Calculated properties

A neutral magnesium-on-rhodium antisite (site 1 of 2) in tetragonal MgRh2Ni [I-4m2] (32-atom cell, from the pure elements) was studied in OFR2 (remark: doubtful: it includes the strain energy of another functional's geometry), where its defect formation energy equals -0.31 eV.
Within DFT-HSE06, a neutral missing gallium atom (site 2 of 3) in orthorhombic Co6Ga5Al [Cmmm] (36-atom cell, from the pure elements) (remark: doubtful: it includes the strain energy of another functional's geometry) is found to have a defect formation energy of 1.51 eV.
Within optPBE-vdW, a neutral missing nitrogen atom (site 1 of 2) in trigonal Nb8CN3 [P-3m1] (48-atom cell, from the pure elements) (remark: doubtful: it includes the strain energy of another functional's geometry) is found to have a defect formation energy of 3.28 eV.
A neutral chromium-on-copper antisite in cubic CrPt6Cu [Fm-3m] (32-atom cell, from the pure elements) was studied in DFT-r2SCAN, where its defect formation energy equals -0.94 eV.
A neutral Cs vacancy in CsAgF3 [Cmmm] (30-atom cell, from the pure elements) was studied in rVV10 (remark: doubtful: it includes the strain energy of another functional's geometry), where its defect formation energy equals 5.50 eV.
Within DFT-r2SCAN, a neutral Pt-on-Sc antisite in Sc3PtGa5 [P-62m] (27-atom cell, from the pure elements) is found to have a defect formation energy of 2.21 eV.
Within HSE06+D3(BJ), a neutral bismuth-on-antimony antisite (next to 3 Se and 3 Te) in trigonal Bi4Sb2Se3Te6 [P3m1] (60-atom cell, from the pure elements) (remark: doubtful: it includes the strain energy of another functional's geometry) is found to have a defect formation energy of -0.52 eV.
Within r2SCAN+D3(BJ), a neutral phosphorus-on-sulfur antisite in rhombohedral CaPS3 [R-3] (40-atom cell, from the pure elements) is found to have a defect formation energy of 2.72 eV.
A neutral missing copper atom in triclinic AuCuNi3Sn2 [P1] (35-atom cell, from the pure elements) was studied in DFT-HSE06 (remark: doubtful: it includes the strain energy of another functional's geometry), where its defect formation energy equals 0.87 eV.
Within DFT-PBEsol, a neutral missing oxygen atom (site 2 of 2) in tetragonal Sr2AlNbO6 [I4/m] (40-atom cell, from the pure elements) is found to have a defect formation energy of 6.47 eV.
A neutral missing mercury atom in tetragonal CsNaHgTe2 [I-4m2] (45-atom cell, from the pure elements) was studied in SevenNet-0 (machine-learned potential), where its defect formation energy equals 0.49 eV.
Neutral interstitial gold in trigonal Sr2Au3Ga6 [P31m] (33-atom cell, from the pure elements) was studied in DFT-r2SCAN, where its defect formation energy equals 0.53 eV.
A neutral missing oxygen atom (site 4 of 4) in monoclinic KLuW2O8 [C2/c] (24-atom cell, from the pure elements) was studied in SOGGA (remark: doubtful: it includes the strain energy of another functional's geometry), where its defect formation energy equals 5.66 eV.
A neutral interstitial hydrogen atom in orthorhombic Zn3Se2Te [C222] (24-atom cell, from the pure elements) was studied in AM05 (remark: doubtful: it includes the strain energy of another functional's geometry), where its defect formation energy equals 1.95 eV.
Neutral interstitial gold in triclinic KAuCdSe2 [P-1] (30-atom cell, from the pure elements) was studied in DFT-PBEsol, where its defect formation energy equals 1.56 eV.
Within DFT-PBEsol, neutral interstitial carbon in trigonal HfZr3Al2C2 [P3m1] (32-atom cell, from the pure elements) is found to have a defect formation energy of 0.86 eV.
A neutral missing gallium atom in monoclinic Na2Ga2SSe3 [C2] (48-atom cell, from the pure elements) was studied in DFT (LDA) (remark: doubtful: it includes the strain energy of another functional's geometry), where its defect formation energy equals 3.72 eV.
A neutral As-on-Ga antisite (next to 4 Sb) in In5Ga2AsSb6 [P1] (28-atom cell, from the pure elements) was studied in r2SCAN+D3(BJ)-ATM+SOC (remark: doubtful: it includes the strain energy of another functional's geometry), where its defect formation energy equals 1.56 eV.
Neutral interstitial aluminum in tetragonal Sr2Pd3AlSi4 [P-4m2] (30-atom cell, from the pure elements) was studied in DFT-PBEsol (remark: doubtful: the cell, or its vacuum, may be too small for this result), where its defect formation energy equals 1.73 eV.
A neutral missing zirconium atom in tetragonal ZrIrIn5 [P4/mmm] (28-atom cell, from the pure elements) was studied in DFT-PBEsol, where its defect formation energy equals 0.56 eV.
A neutral missing selenium atom (site 4 of 6) in monoclinic PdZrMoSe6 [Cm] (27-atom cell, from the pure elements) was studied in DFT-HSE06 (remark: doubtful: it includes the strain energy of another functional's geometry), where its defect formation energy equals 0.75 eV.
A neutral hafnium-on-zinc antisite in tetragonal ZnHfN2 [I-42d] (32-atom cell, from the pure elements) was studied in PET-OMat-S (machine-learned potential), where its defect formation energy equals -1.81 eV.
Within DFT-PBEsol, a neutral antimony-on-indium antisite (site 4 of 4) in monoclinic CdIn4Sb4Se [Cm] (30-atom cell, from the pure elements) is found to have a defect formation energy of 1.46 eV.
Within DFT-PBEsol, a neutral missing palladium atom (6-fold site) in monoclinic Ca2Pd3Sb2 [C2/m] (28-atom cell, from the pure elements) is found to have a defect formation energy of 1.32 eV.